Task: estimate the HSE06 result for indium on the aluminum site (InAl) (site 3 of 4) in Al₇Ti₃ (P1̄, no. 2) (1 out of 21).
Answer: average DOS within approximately ±0.4 eV of the Fermi level 0.347 states/eV per atom

Q: What does r2SCAN give for As₂BGa₂Sb (Imm2, no. 44)?
A: The arithmetic mean of the Voigt and Reuss shear moduli is 57.82 GPa, the Hill-averaged Young's modulus is 139.8 GPa, the Hill-averaged Poisson ratio is 0.209, the longitudinal sound speed in the polycrystalline material is 5.332 km s⁻¹, the v_t (polycrystal) is 3.232 km s⁻¹ and the Θ_D (elastic) is 384.9 K.